Computed values

At the r2SCAN-L level, PdPtNi2Ge2 [P4mm] (1 + 1 superlattice) shows a density of states within about 0.4 eV of the Fermi level of 0.241 states/eV per atom.

At the r2SCAN+SOC level, WV4Al [F-43m] shows a density of states within about 0.4 eV of the Fermi level of 1.175 states/eV per atom.

According to DFT-PBEsol, Pd2In3 [P-3m1] has a density of states within about 0.4 eV of the Fermi level of 0.282 states/eV per atom.

According to LAK, CoNiInBi [Pmn21] has a density of states within about 0.4 eV of the Fermi level of 0.695 states/eV per atom.

According to DFT-PBEsol, Ti4MnCr [Cmmm] (1 + 1 superlattice) has a density of states within about 0.4 eV of the Fermi level of 1.524 states/eV per atom.

According to DFT-HSE06, Ti3Sb [Cmcm, no. 63] has a density of states within about 0.4 eV of the Fermi level of 0.766 states/eV per atom.

According to OFR2, La2AgPb [Fm-3m] (remark: doubtful: the average over energy may be far from the value at the Fermi level itself, and can even change the other way) has a density of states within about 0.4 eV of the Fermi level of 0.881 states/eV per atom.

At the DFT-r2SCAN level, Cr4In [I4/m, no. 87] (remark: not the ground state; doubtful) shows a density of states within about 0.4 eV of the Fermi level of 0.742 states/eV per atom.

According to DFT-r2SCAN, Zr3SiB [Cmcm, no. 63] has a density of states within about 0.4 eV of the Fermi level of 0.717 states/eV per atom.

At the DFT-PBEsol level, VCrN [P-31m] (2 + 2 superlattice) shows a density of states within about 0.4 eV of the Fermi level of 0.893 states/eV per atom, a shear modulus (Hill average) of 154.9 GPa, a Young's modulus (Hill average) of 397.0 GPa, an elastic constant C11 of 505.4 GPa, an elastic constant C12 of 182.1 GPa and an elastic constant C13 of 225.1 GPa.

At the DFT-PBEsol level, ordered GdNiSn0.5Ge0.5 [P-6m2, no. 187] (1/1 SL) shows a density of states within about 0.4 eV of the Fermi level of 0.719 states/eV per atom, a spin polarisation near the Fermi level of -4.12 % and a largest spin moment on one atom of 6.788 μB.

According to DFT-PBEsol, LaYFe2C4 [P1, no. 1] (2/2 SL) (remark: doubtful) has a density of states within about 0.4 eV of the Fermi level of 0.599 states/eV per atom, a spin polarisation near the Fermi level of -22.46 % and a largest spin moment on one atom of 0.961 μB.

At the AM05 level, ScTiGe [P4/nmm] shows a density of states within about 0.4 eV of the Fermi level of 0.907 states/eV per atom.

At the DFT-r2SCAN level, HfZrNi2Au2Si4 [P-4m2] (2 + 2 superlattice) shows a density of states within about 0.4 eV of the Fermi level of 0.350 states/eV per atom.

According to DFT-HSE06, WFePt2 [P4/mmm] has a density of states within about 0.4 eV of the Fermi level of 0.343 states/eV per atom, a spin polarisation near the Fermi level of -14.35 % and a largest spin moment on one atom of 3.440 μB.

According to LAK, Ti6MoFe [Pm-3, no. 200] has a density of states within about 0.4 eV of the Fermi level of 1.648 states/eV per atom.